[r²SCAN+rVV10] short-circuited TiB2/wz-Zn0.67Mg0.33O/TiB2 heterostructure (B-terminated electrodes, all layers (0001)-oriented), 8 cation planes thick, ordered alloy with zigzag chains of the rarer cation, AlB2-type TiB2 strained to fit the film, abrupt single-domain model (remark: not checked against measurements; the electrode is strained by up to 7.3%; an electrode reconstructed): out-of-plane strain in the film's middle (relative to the bulk at the same in-plane lattice) = 0.9 %